DFT results

When Nb₂Te₃(010) [C2/m] (5.5 Å thin film) is calculated with PBEsol, the mean nearest-neighbour distance is 2.716 Å, the extent of the slab's atomic coordinates along the surface normal is 4.133 Å and the shortest interatomic contact is 2.623 Å.

When BaInP [P4/nmm] is calculated with r2SCAN+SOC, the electronic density of states near the Fermi level (within about 0.2 eV) is 0.213 states/eV per atom.

Measurements on bulk Ga0.6In0.4Sb (alloy, F-43m) find a band gap of 0.4 eV (polycrystal, 300 K, electrical and optical). We ran PBEsol+D3 on In₂Ga₃Sb₅(100) [I4̄m2] (6.7 Å thin film) (remark: doubtful: the gap is so narrow that the bands may be crossed or inverted) and found that its calculated E_gap is 0.07 eV.

When neutral Ag on the Cu site (site 2 of 2) in AgCu₂BiF₈ [I4̄] (supercell size: 24 atoms) is calculated with HSEsol, the calculated gap between the highest occupied and lowest unoccupied levels is 0.854 eV, the net μ_spin per cell is 4 Bohr magnetons and the maximum site-projected spin moment is 0.822 Bohr magnetons.